DFT results

At the HSE level, neutral Ar_{i} in Sc2AsSe (space group P4/mmm) (32-site supercell) shows an electronic DOS in a window of about ±0.4 eV centered on the Fermi energy of 0.315 states/eV per atom.

According to GGA-PBEsol, Au_{Ni} in CoNi2Ga6 (space group P-3m1) (on 1 of 8 sublattice sites) has an electronic DOS in a window of about ±0.4 eV centered on the Fermi energy of 0.516 states/eV per atom.